With r2SCAN, we obtain for Pb3CdTe4 in Pmmm a ρ_calc of 7.784 g/cm^3, an avg. NN distance rNN of 3.160 Å, an a-axis length of 4.532 Å, a b-axis length of 6.453 Å, a unit-cell edge length c of 9.077 Å and a mean Te–neighbor distance (6 nearest neighbors) of 3.215 Å. With r2SCAN, we obtain for ZrGeO₄ in #65 a ρ_calc of 5.657 g/cm^3, an avg. NN distance rNN of 1.938 Å, an a-axis length of 6.529 Å, a b-axis length of 6.682 Å, a unit-cell edge length c of 3.066 Å and an average Ge-site bond length (6 nearest neighbors) of 1.934 Å.